We ran MACE-MPA-0 (machine-learned potential) on CV2 in P-3m1 and found that its lowest q = 0 optical phonon frequency ν_opt (minus sign if imaginary) is 193.9 1/cm.